Calculated properties

- Co<sub>5</sub>Ni<sub>4</sub> [I4/mmm], V<sub>Co</sub>[0] defect (next to 8 Co and 4 Ni), Co-rich limit, 27-atom supercell: DFT (PBEsol) formation energy 1.88 eV
- MgCdZn<sub>2</sub>O<sub>4</sub> [P-42m], Zn<sub>Mg</sub>[0] defect, pure-element reservoirs, 32-atom supercell: hybrid DFT (HSE06) (remark: doubtful: it includes the strain energy of another functional's geometry) formation energy 2.41 eV
- Sc<sub>6</sub>P<sub>2</sub>S<sub>3</sub>O [P-1], V<sub>Sc</sub>[0] defect (next to 3 P and 3 S), pure-element reservoirs, 36-atom supercell: PET-MAD-S 1.6 (machine-learned potential) formation energy 2.66 eV
- Pd<sub>5</sub>AuIn<sub>6</sub> [P2/m], V<sub>Pd</sub>[0] defect (site 2 of 3), pure-element reservoirs, 24-atom supercell: MACE-MPA-0 (machine-learned potential) (remark: doubtful) formation energy 0.73 eV
- Ag<sub>3</sub>MnP<sub>2</sub>O<sub>8</sub> [P-1], V<sub>P</sub>[0] defect, pure-element reservoirs, 42-atom supercell: hybrid DFT (HSE06) (remark: doubtful) formation energy 12.93 eV
- double perovskite Ba<sub>2</sub>MoNiO<sub>6</sub>, Li<sub>i</sub>[0] defect, pure-element reservoirs, 40-atom supercell: optPBE-vdW (remark: not the ground state; doubtful: it includes the strain energy of another functional's geometry) formation energy 0.66 eV
- Sc<sub>10</sub>Ga<sub>3</sub>Bi<sub>3</sub> [P-62m], O<sub>i</sub>[0] defect, pure-element reservoirs, 32-atom supercell: SevenNet-0 (machine-learned potential) formation energy -5.34 eV
- Cs4BeP2 [R-3m], neutral Cs vacancy (11-fold site), 28-atom cell, from the pure elements: DFT (PBEsol) (remark: doubtful) formation energy 1.63 eV
- PtSeTe [P-3m1], neutral Pt vacancy (next to 6 Te), 36-atom cell, from the pure elements: r²SCAN+D3(BJ) formation energy 2.57 eV
- Ti<sub>2</sub>ZnAl [P4/mmm], Ti<sub>Al</sub>[0] defect, pure-element reservoirs, 32-atom supercell: SevenNet-l3i5 (machine-learned potential) formation energy 1.11 eV
- Sr<sub>3</sub>SbBr<sub>3</sub> [Pm-3m], V<sub>Sb</sub>[0] defect, pure-element reservoirs, 28-atom supercell: AM05 (remark: doubtful: it includes the strain energy of another functional's geometry) formation energy 3.77 eV
- Sc<sub>2</sub>VInN [P4/mmm], Vac<sub>N</sub>[0] defect, pure-element reservoirs, 30-atom supercell: PET-OMat-S (machine-learned potential) formation energy 4.42 eV
- ZrSn<sub>2</sub>Se<sub>6</sub>, Zr<sub>Sn</sub>[0] defect in a sheet, pure-element reservoirs, 36-atom supercell: DFT (r2SCAN) formation energy -3.64 eV
- Sc<sub>3</sub>ZrPd<sub>12</sub> [P4/mmm], V<sub>Sc</sub>[0] defect (site 2 of 2), pure-element reservoirs, 32-atom supercell: r²SCAN+SOC (remark: doubtful: it includes the strain energy of another functional's geometry) formation energy 5.04 eV
- InGa<sub>4</sub>AlAs<sub>6</sub> [Pm], Ga<sub>Al</sub>[0] defect, pure-element reservoirs, 48-atom supercell: r²SCAN+D3(BJ) formation energy 0.31 eV
- LiMgCl2Br [P21/m], neutral Li vacancy, 30-atom cell, from the pure elements: DFT (r2SCAN) formation energy 4.89 eV
- anticotunnite dilithium sulfide, V<sub>Li</sub>[0] defect (4-fold site), Li-rich limit, 48-atom supercell: hybrid DFT (HSE06) (remark: doubtful: it includes the strain energy of another functional's geometry) formation energy 3.78 eV
- YMnRuC<sub>2</sub> [I-4m2], V<sub>Y</sub>[0] defect, pure-element reservoirs, 25-atom supercell: GAM (remark: doubtful: it includes the strain energy of another functional's geometry) formation energy 1.81 eV
- HfTaC<sub>2</sub> [R-3m], V<sub>Hf</sub>[0] defect, pure-element reservoirs, 28-atom supercell: TPSS (remark: doubtful: it includes the strain energy of another functional's geometry) formation energy 6.39 eV
- Y4PdGa12 [Im-3m], neutral N interstitial, 34-atom cell, from the pure elements: DFT (PBEsol) (remark: doubtful) formation energy 0.60 eV
- Cs2HgClBr3 [Immm], neutral Hg interstitial, 35-atom cell, from the pure elements: DFT (r2SCAN) formation energy 0.59 eV
- Hf<sub>2</sub>Ni<sub>9</sub>Sn [P4/mmm], V<sub>Ni</sub>[0] defect (site 1 of 4), pure-element reservoirs, 48-atom supercell: DFT (r2SCAN) formation energy 0.99 eV
- GaGeSb [P-3m1], V<sub>Ge</sub>[0] defect, pure-element reservoirs, 24-atom supercell: MS-B86bl (remark: doubtful: it includes the strain energy of another functional's geometry) formation energy 1.73 eV
- Au<sub>5</sub>SiSb [P4/mmm], Au<sub>Si</sub>[0] defect, pure-element reservoirs, 28-atom supercell: PET-OMat-S (machine-learned potential) formation energy 0.30 eV
- Cd<sub>2</sub>Zn<sub>6</sub>S<sub>5</sub>Se<sub>3</sub> [P3m1], S<sub>Se</sub>[0] defect (next to 4 Cd), pure-element reservoirs, 48-atom supercell: PET-OMat-S+D3(BJ) (machine-learned potential) formation energy -0.45 eV
- Ti<sub>13</sub>Si<sub>3</sub> [Pmm2], V<sub>Si</sub>[0] defect (site 1 of 3), Si-rich limit, 32-atom supercell: DFT (r2SCAN) formation energy 4.23 eV
- Ba<sub>2</sub>VN<sub>3</sub> [Cmcm], Vac<sub>N</sub>[0] defect (5-fold site), pure-element reservoirs, 36-atom supercell: DFT (PBEsol) formation energy 2.46 eV
- Ru<sub>5</sub>CoAl<sub>6</sub> [P4/mmm], V<sub>Al</sub>[0] defect (14-fold site), pure-element reservoirs, 24-atom supercell: DFT (r2SCAN) formation energy 4.73 eV
- SrGeN<sub>2</sub> [P2<sub>1</sub>/c], Ge<sub>i</sub>[0] defect, pure-element reservoirs, 32-atom supercell: MS2 (remark: doubtful: it includes the strain energy of another functional's geometry) formation energy 4.16 eV
- Sc<sub>4</sub>GeSe<sub>3</sub> [I4/mmm], V<sub>Se</sub>[0] defect (site 1 of 2), pure-element reservoirs, 32-atom supercell: hybrid DFT (HSE06) (remark: doubtful: it includes the strain energy of another functional's geometry) formation energy 4.07 eV
- Pt<sub>5</sub>SSe<sub>4</sub>Te<sub>5</sub> [P3m1], V<sub>Te</sub>[0] defect (site 4 of 5), pure-element reservoirs, 45-atom supercell: DFT (r2SCAN) (remark: doubtful: it includes the strain energy of another functional's geometry) formation energy 1.08 eV
- MgZrNb2O8 [C2], neutral Mg-on-Nb antisite (site 1 of 2), 24-atom cell, from the pure elements: r²SCAN+rVV10 formation energy 8.09 eV